First-principles data

1. Na2MgGeO4 (Pc), electrons: HSE06+SOC Seebeck coefficient at 600 K and a carrier concentration of 1e+18 cm⁻³ -470 μV/K, Seebeck coefficient at 600 K and a carrier concentration of 1e+19 cm⁻³ -276 μV/K, Seebeck coefficient at 600 K and a carrier concentration of 1e+20 cm⁻³ -108 μV/K
2. pyroxene-type BiGaO3: r2SCAN electron-phonon contribution to the band gap temperature coefficient at 300 K (fixed lattice) -0.54 meV/K, fixed-lattice el-ph contribution to ΔEg(ZPR) -297 meV, electron-phonon renormalization of the band gap at 300 K (fixed lattice) -387 meV